Task: estimate the HSEsol result for Sc3InGaN5 (R3m) (remark: doubtful: it includes the strain energy of another functional's geometry).
Answer: E_mix (ref. Sc3In2N5 and Sc3Ga2N5, both R-3m) 11.67 meV per atom